Simulation summary

formula; symmetry; functional; E_f [eV atom⁻¹]
RuSeSi; #14; r2SCAN; -0.42
BrN₂O₈RhSi₄; #11; r2SCAN+rVV10; -2.25